1. monoclinic AgMo<sub>2</sub>AsS<sub>3</sub> (Pm, #6): r2SCAN+rVV10 density ρ 5.73 g/cm^3, energy above the convex hull of competing phases 98 meV atom⁻¹, atomization energy per atom 4.53 eV/atom